Au adatom on single-layer 1T-ZrS2 | r2SCAN+rVV10 (remark: may depend on the cell and k-mesh) | distance to the closest S atom at the energetically most favorable site: 2.39 angstrom | adatom height at the lowest-energy site, relative to the outermost atom of the clean surface: 0.70 angstrom | q_Bader at the most stable adsorption site: 0.10 e | absolute value of the Hirshfeld-projected spin moment on the adatom, most stable site: 0.00 Bohr magnetons
w-AlN, (Zr_Al–C_N) defect complex, charge -1, spin 1/2, about Cs symmetry, nucleus: C with 3 Al at 1.89 to 1.91 Å and 1 Zr at 2.14 Å, part of the defect, 2.14 Å from the atom with the most spin | r2SCAN on HSE06 geometries | net unpaired spin inside the atomic Voronoi polyhedron: 0.023 electrons
N vacancy near the interface of SiO2 on polar Al0.25Ga0.75N surfaces, 3.9 Å into the Al0.25Ga0.75N from interface 1, the metal face, (0001), of Al0.25Ga0.75N against SiO2, at a site bonded to 2 Al + 2 Ga | DFT-HSE06 (remark: one site in one model) | total spin magnetization in charge state +1: 0.00 Bohr magnetons | shortest Ga-Ga distance across the vacancy in charge state +1: 3.05 angstrom
In-Ga-Zn oxide (amorphous, 1:1:4 metal atomic ratio), Zn atom (neighbours O at 1.91, 2.04 and 2.16 Å; H at 1.65 Å; nearest metal Zn at 2.76 Å; 1.65 Å from the defect) at an O vacancy with one H 2.1 Å away (charge -1; as H on metal; the missing O was bonded to 1 Ga and 2 Zn; the metals nearest to the vacant site are Ga at 1.5 Å, Zn at 1.6 Å, Zn at 1.9 Å, Ga at 3.3 Å and Zn at 3.4 Å) | LAK ΔSCF on r2SCAN geometries (remark: not checked against measurements; a learned potential made the glass; it may ionize in a larger cell; metals trap two of the electrons, and in HSE06 such forms are almost never as stable as charge +1; without the cell's charged background, about 0.2 eV higher per unit of positive charge) | Zn 2p binding energy relative to the average for zinc in the defect-free film: 0.02 eV
amorphous HfAl2O5, one Ar atom | rev-vdW-DF2 on r2SCAN+rVV10 geometries (remark: not checked against measurements; a learned potential made the glass; in some cells counted from a lower form of the glass) | solution energy at the most stable site (relative to the free gas, negative if bound, median of 5 cells): 1.65 eV
near-interfacial O_i defect in an a-HfO2/a-In3GaZn2O8 stack, site 4.3 Å deep on the a-In3GaZn2O8 side of interface 2, coordination 1 In + 2 O for q = +2, 3 In + 1 Zn for q = -2 | DFT-HSE06 (remark: one site in one model; includes a wider rearrangement of the stack; not converged with the cell's size; this method missed its lab check) | Hubbard U of the defect level, U_eff, with q = -1 as the middle charge state: -0.94 eV
beta-Ga2O3 (C2/m), (S_O–In_Ga) defect complex, charge +1, spin 1/2, on the O site with 3 Ga at a mean 1.91 Å and the Ga site with 6 O at a mean 2.00 Å, about C1 symmetry, nucleus: Ga with 3 O at 1.81 to 1.83 Å and 1 S at 2.23 Å, 2.23 Å from the atom with the most spin | DD-PBE0 on HSE06 geometries (remark: this charge is never the stable one; the isotropic part lacks core polarization) | isotropic hyperfine parameter a(⁶⁹Ga): -38.9 MHz | dipolar hyperfine coupling T(⁶⁹Ga) (A∥ = A_iso + 2T): -1.43 MHz
decomposition of adsorbed Mo(NH2)(PF3)5 to adsorbed Mo(NH2)(PF3)4 and PF3 over the Mo/N-terminated (001) surface of β-Mo2N | harmonic transition-state theory on optB88-vdW//rev-vdW-DF2 (remark: the same calculation in rev-vdW-DF2 missed its lab check on barriers) | 200 °C forward rate constant, log10(k/s⁻¹): 5.4 | 300 °C forward rate constant, log10(k/s⁻¹): 6.7 | 400 °C forward rate constant, log10(k/s⁻¹): 7.6 | log10 of the reverse reaction rate per site in s⁻¹ at unit coverages and 300 °C: -13.4